Calculated properties

At the PBE level, ZnSO4 (I-4) (remark: doubtful) shows a hole eff. mass (directional harmonic avg.) of 3.456 m_e.

According to PBEsol, NaAgCl2 (#166) has a D_calc of 3.981 g/cm3 and an average nearest-neighbour interatomic distance of 2.747 Å.

At the PBEsol level, Co3NiCu2 (Cm) (+2% uniaxial strain along [010]) shows a magnetic moment per atom of 0.93 μB/atom.

At the PBE+D3(BJ) level, Bi4S3Te3 (#8) shows an electron effective mass m* of 0.27 m_e.

At the PBE level, SnSi3 (#143) shows a calculated VBM–CBM gap of 0.33 eV.

According to PBE+D3(BJ), VPtS4 (#10) has an electronic density of states near the Fermi level (within about 0.2 eV) of 0.422 states/eV per atom, a spin polarization ratio near the Fermi energy of 75.39 % and a largest atomic spin magnetic moment of 1.137 Bohr magnetons.

According to revPBE, Co (#229) has a magnetic moment per atom of 1.78 μB/atom. Measurements on Co (Im-3m) find a saturation moment per atom of 1.41 μB (bcc).

According to SevenNet-l3i5 (machine-learned potential), YScInN3 (#156) has a shear modulus (VRH average) of 88.57 GPa, a Young's modulus E in the Hill approximation of 228.3 GPa, an elastic stiffness coefficient c11 of 319.5 GPa, an elastic stiffness coefficient c12 of 128.8 GPa, an elastic stiffness coefficient c13 of 106.4 GPa and an elastic stiffness coefficient c33 of 300.4 GPa.